Calculated properties

We ran r2SCAN meta-GGA on V_O in a-In-Ga-Sn-O (In:Ga:Sn = 4:1:1) (22 sampled sites that can trap electrons, Fermi level at the conduction band minimum) (remark: a learned potential made the glass; not checked against measurements) and found that its share of sites whose stable charge is +2 is 91 % and its share of sites whose stable charge is 0 is 9 %.
We ran HSE06 (relaxed in HSE06) on an O vacancy holding two H in amorphous In-Ga oxide (In:Ga = 1:5) (8 sampled sites that can trap electrons, Fermi level at the conduction band minimum) (remark: a learned potential made the glass; not checked against measurements) and found that its share of sites whose stable charge is +2 is 75 % and its share of sites whose stable charge is 0 is 25 %.